Simulation summary

The initial uptake of SiHCl3 with no inhibitor on bare Si(100), with buckled dimers (p(2×2)) versus amorphous Si3N4 with 4.3 NH2 and 4.3 NH per nm² (precursor at 10 Pa) was studied in transition-state theory on r2SCAN+rVV10 (no better than guessing on published processes) (remark: this method missed its lab check on sticking probabilities; first steps on ideal surfaces, not a film's selectivity; one patch of a glass that a learned potential made; the slab has a lower form; this approach missed its lab check on selectivity; uptake on Si3N4 may be too low), where its log10 of the ratio of the uptake rate on bare Si to that on Si$_3$N$_4$ at 400 °C equals 1.2, its log10 of the ratio of the uptake rate on bare Si to that on Si$_3$N$_4$ at 500 °C equals 1.1 and its log10 of the ratio of the uptake rate on bare Si to that on Si$_3$N$_4$ at 600 °C equals 0.9.